DFT results

| crystal | space group | case | method | remark | result |
|---|---|---|---|---|---|
| ordered In₁.₅Al₀.₅S₃ | R3 | - | DFT (LDA) | doubtful: it includes the strain energy of another functional's geometry | formation energy -0.86 eV/atom |
| PtSeTe | P3m1 | Bi substituting for Se, 1 in 9 | rev-vdW-DF2 | doubtful: the average over energy may be far from the value at the Fermi level itself, and can even change the other way | density of states N(E) averaged over approximately EF ± 0.4 eV 0.304 states/eV per atom |
| FeRh | - | (110) film, about 10 Å thick | DFT-PBE | - | density of states N(E) averaged over approximately EF ± 0.2 eV 0.871 states/eV per atom; spin polarization ratio near the Fermi energy -58.24 %; maximum local spin moment 3.223 μ_B |
| Al4AsSb2P | Pm | neutral P vacancy, 32-atom cell | DFT-PBE | - | calculated energy gap between occupied and unoccupied states 0.000 eV |
| ScAl7N8 | Cm | Hg substituting for Al (site 3 of 5), 14.3% Hg | DFT-PBEsol | - | total spin magnetic moment of the cell 1 μ_B; maximum local spin moment 0.199 μ_B |
| NaCl-type rubidium bromide(001) slab | - | film thickness 10.2 Å | SCAN | - | E_vac − E_VBM 6.12 eV |
| ordered LiCl₀.₇₅Br₀.₂₅(112̄0) slab | R3̄m | film thickness 3.7 Å | DFT-PBEsol | - | surface energy 0.35 J m-2 |
| MnNi₂(110) slab | I4/mmm | film thickness 9.3 Å | DFT-PBE | doubtful | density of states N(E) averaged over approximately EF ± 0.2 eV 1.051 states/eV per atom; spin polarization ratio near the Fermi energy -28.11 % |
| AlBN₂ | P4̄m2 | silicon-on-aluminum substitution, on 1 of 8 sublattice sites | DFT (r2SCAN) | - | lattice parameter a 2.807 angstrom; unit cell dimension c 4.071 angstrom; average nearest-neighbor distance at the 4-coordinate dopant site 1.742 angstrom; ΔV_atom/V_atom -0.570 % |
| moissanite-6H (silicon carbide) | - | nitrogen-on-carbon substitution (site 2 of 3), 4.17% N substitution | AM05 | doubtful | total spin magnetic moment of the cell 0.266 μ_B; maximum local spin moment 0.029 μ_B |
| ordered In₀.₅Al₀.₅N(100) slab | Pna2₁ | film thickness 14.4 Å | DFT-PBE | - | EA 4.32 eV |
| NiAl₆(112̄0) slab | R3̄m | film thickness 4.2 Å | PET-OMat-S (machine-learned potential) | - | surface energy 1.12 J m-2 |
| cobalt aluminide (CoAl) | C2/m | neutral aluminum-on-cobalt antisite defect, 36-site supercell | DFT (r2SCAN) | - | density of states N(E) averaged over approximately EF ± 0.4 eV 0.538 states/eV per atom; spin polarization ratio near the Fermi energy -27.05 %; total spin magnetic moment of the cell 11.1 μ_B; maximum local spin moment 0.925 μ_B |
| cotunnite-type calcium hydride(100) slab | Pnma | film thickness 8.9 Å | PBE+D3 | - | calculated lowest direct bandgap 3.542 eV |
| Ir₄Pt₂NiPdSi₈ | Cm | - | DFT-PBEsol | - | mean Pd–neighbor distance (10 nearest neighbors) 2.655 angstrom; mean Ni–neighbor distance (10 nearest neighbors) 2.600 angstrom |
| Bi₄Sb₄Se₆TeS₅ | Pm | - | PBE+D3(BJ) | - | ΔH_mix relative to Bi₂Sb₂Se₃Te₃ (R3m) and Bi₂Sb₂Se₃S₃ (R3m) 6.225 meV per atom |